Calculated properties

Compound & Space group & Theory & Remark & Configurational energy relative to the ordered P4/mmm structure containing 67% unlike pairs [meV atom⁻¹] \\
\hline
tetragonal Sc$_{2}$IrCo & I4$_{1}$/amd, #141 & r2SCAN meta-GGA & doubtful: it includes the strain energy of another functional's geometry & 6.389 \\
orthorhombic Co$_{2}$AlSn & Cmcm, #63 & r2SCAN meta-GGA & doubtful: it includes the strain energy of another functional's geometry & -16.34 \\